compound, symmetry, system, theory, result, measured
VThO4Cl, C2/m, -, r2SCAN, "c-axis hole mass m_h,c 0.65 m_e", -
C11H11ClFeSi, Cc, 57Fe Mössbauer effect, r2SCAN+rVV10, Fe isomer shift δ (vs. α-Fe) 0.39 mm/s; electric quadrupole splitting at the iron nucleus 1.62 mm/s; iron electric field gradient (V_zz) 9.72 ×10²¹ V/m²; η_Q(Fe) 0.16, -
Hf3TiN, C2/m, -, r2SCAN, Im ε_inter at ħω = 3 eV 13; Im ε_inter at ħω = 5 eV 7.5, -
antiperovskite TlTi3N, -, -, r2SCAN, mean Bader atomic volume of titanium 11.3 Å³; mean Bader atomic volume of thallium 28.5 Å³; mean Bader atomic volume of nitrogen 12.1 Å³, -
germanium dioxide, Cc, -, r2SCAN, band-gap shift per unit pressure 30.3 meV/GPa; theoretical band-gap deformation potential dE_g/d ln V -0.75 eV; theoretical derivative of the smallest direct gap with respect to ln V -0.99 eV; bulk modulus B 24.7 GPa, GeO2 (amorphous): bulk modulus 23 GPa
Rb3Se2O8, C2, -, HSE06, theoretical electronic band gap 2.10 eV, -
MgNaRb2Cl5, Cmc21, -, r2SCAN+rVV10, electron effective mass along [100] 0.40 m_e; electron effective mass along the b axis 0.45 m_e; electron effective mass m_e* along the c direction 0.47 m_e, -
NpCs3Sb2Te6, C2/m, -, r2SCAN+rVV10, minimum antimony–tellurium bond distance d_min 3.10 angstrom; minimum neptunium–tellurium bond distance d_min 3.17 angstrom; minimum cesium–tellurium bond distance d_min 3.76 angstrom, -